Computed values

Formula; System; Functional; Remark; Result
OH-terminated α-cristobalite SiO₂(101) with 4.9 OH nm⁻² as single silanols; "reaction O-InMe2* + H2Se → O-InMe(SeH)* + CH4 (co-reactant's ligand exchange; following O-H* + InMe3 → O-InMe2* + CH4; the grafted In is bonded to one O and one OH of the surface), simulation cell of area 1.63 nm²"; r2SCAN+rVV10; this method missed its lab check on barriers; "transition-state energy above the adsorbed reactants 0.69 eV; energy of the transition state with respect to the infinitely separated reactants 0.27 eV; activation barrier for the reverse reaction, starting from the adsorbed products 1.82 eV"
otherwise H-covered Ge(001)-2×1; reaction F* + H* → HF(g) (recombinative desorption) at facing atoms of two dimer rows (Ge-F and Ge-H), 2.56 nm² cell; RPBE//r2SCAN+rVV10; "r2SCAN+rVV10 missed its lab check on barriers; a state with two lone dangling bonds may have a lower, spin-polarized form"; "activation barrier 1.87 eV; E_a,rev (from adsorbed products) 0.47 eV; effective energy barrier including the desorption step (largest climb from any state to any later state) 1.87 eV"
(0001) surface of β-Si₃N₄ with 6.0 NH₂ nm⁻² and 6.0 NH nm⁻²; "etch step (*N)SiF3 + HF(g) + H2O(g) → *NH + H2O(g) + SiF4(g) (HF breaking the last Si-N back bond, with H2O as the proton's relay; once the site has reacted with 2 HF; the site also has a dative bond), cell area 1.50 nm²"; rev-vdW-DF2//r2SCAN+rVV10; "r2SCAN+rVV10 missed its lab check on barriers; the reference surface relaxed to a lower form"; "ΔE‡ relative to the adsorbed state 1.29 eV; E_TS relative to the separated reactants -0.14 eV; reverse activation barrier relative to the adsorbed products 1.69 eV; overall activation barrier including product desorption (maximum energy increase from any state to a subsequent one) 1.29 eV"
H-terminated Si(110) with one H per top-layer Si atom; etch step OH(g) → OH (on the site's own Si and its neighbour Si), with the surface's Si-Si parted (the first reaction of OH• near the Si-Si back bond of (*Si)(*SiH)2Si(OH)), cell area 1.25 nm²; HSE06-D3(BJ)//r2SCAN+rVV10 with a ωB97M-V cluster correction; "r2SCAN+rVV10 missed its lab check on barriers; a barrierless path may exist; a lower path may exist; another bond may react more easily; semilocal DFT tends to lower or remove radicals' barriers"; "energy barrier from the start of the reaction path 0.14 eV; E_TS relative to the separated reactants -1.83 eV; reverse activation energy 0.16 eV"